Calculated properties

Ti2W (I4/mmm) by DFT-HSE06 (remark: without LO-TO splitting) => highest zone-center phonon frequency 281 cm-1
KTiF5 (Immm) by SevenNet-0 (machine-learned potential) (remark: without LO-TO splitting) => highest zone-center phonon frequency 618 cm-1
Ba2PtZnN (P4/mmm) by DFT-PBEsol (remark: doubtful; without LO-TO splitting) => highest zone-center phonon frequency 814 cm-1
ordered Mg0.25Cd0.25Zn0.5Se0.5S0.5 (C2), biaxially strained by -1.5% in the (001) plane by DFT-PBEsol (remark: without LO-TO splitting) => highest zone-center phonon frequency 364 cm-1